Simulation summary

Task: estimate the LDA result for NbWSe3Te in P3m1 (+2.25% biaxial strain parallel to (0001)).
Answer: near-Fermi-level density of states (DOS, window half-width ≈ 0.2 eV) 0.567 states/eV per atom

Task: estimate the HSE06 result for Ge2ZrTiO6 in R3m (ε = +2.4% along [0001], all other strain components zero).
Answer: calculated bandgap energy 3.49 eV

Q: What does RPBE give for Hf2P in P-62m (on the lattice of Ti2P)?
A: The near-Fermi-level density of states (DOS, window half-width ≈ 0.2 eV) is 0.520 states/eV per atom.

Task: estimate the PBEsol result for Zr2MoNb2N5 in R3m.
Answer: calculated bandgap energy 0.00 eV